Calculated properties

rutile TiO2 with 2 Y for Ti and 1 O vacancy in 8 formula units, lowest arrangement found, (110) film at +2% biaxial strain, space group Imm2 by r2SCAN+rVV10 (remark: not checked against measurements; for one orientation of the dopants) => strain energy relative to the stress-free cell 38.7 meV per formula unit, mean in-plane stress (positive if tensile) 8.6 GPa